Simulation summary

KZnP (P63/mmc) by r2SCAN => me* 0.38 mₑ
cubic potassium tetraoxorhenate(VII) (F-43m) by r2SCAN => density 1.88 g cm⁻³, E_coh per atom 5.20 eV atom⁻¹ [measured: KReO4 (tetragonal, I41/a): density = 4.68 g/cm³]
RbBiOSe (P4/nmm) by an optimally tuned hybrid with spin-orbit coupling => theoretical energy gap 1.00 eV
NaLa5Ti5O18 (R3) by r2SCAN => shear modulus 82 GPa, modulus of elasticity 212 GPa
tetragonal CsInSiS4 (P4/nbm) by HSE06 => theoretical minimum vertical gap between the valence and conduction bands 4.05 eV
monoclinic Cs3Hg6Sn4F23 (C2/m) by r²SCAN with independent particles and HSE06's gap, where absorption reaches 1 per μm (remark: by direct transitions alone, 0.17 eV above the indirect gap) => photon energy at α = 1 × 10⁴ cm⁻¹ 3.61 eV
CsF3 (R-3m) by r2SCAN => theoretical energy gap 2.79 eV
Ba4Zn(PO4)3 (P-3m1) by HSE06 => theoretical energy gap 4.25 eV
CrSeBr (P42/mmc) by r²SCAN+rVV10 => density 5.09 g cm⁻³, formation energy with respect to competing phases 25 meV/atom, E_coh per atom 3.57 eV atom⁻¹
orthorhombic Si2SeCl2 (Cmcm) by r²SCAN+D4 => formation enthalpy -0.82 eV atom⁻¹
trigonal Sn2Sb2Te2Se3 (P-3m1) by r²SCAN+rVV10 => density 6.16 g cm⁻³, formation energy with respect to competing phases 15 meV/atom, E_coh per atom 3.15 eV atom⁻¹, density of states at the Fermi level 0.00 per eV per atom
tetragonal rubidium tetrabromopalladate(II) (P4/mmm) by HSE06 => theoretical minimum vertical gap between the valence and conduction bands 2.67 eV
rhombohedral LuAgSe2 (R3m) by r²SCAN+rVV10 => density 7.28 g cm⁻³, formation energy with respect to competing phases 29 meV/atom, E_coh per atom 4.62 eV atom⁻¹ [measured: LuAgSe2 (orthorhombic, AgErSe2 type, P212121): density = 7.64 g/cm³ (X-ray density)]
HgAs2O6 (P-31m) by HSE06 => formation enthalpy -1.05 eV atom⁻¹
hexagonal tungstia (P6mm) by r²SCAN+U => formation enthalpy -2.18 eV atom⁻¹ [measured: WO3 (yellow, P21/c): formation enthalpy = -200.8 kcal/mol (298 K)]
LaPdBi (P63mc) by r2SCAN => magnetic moment 0.00 μB/atom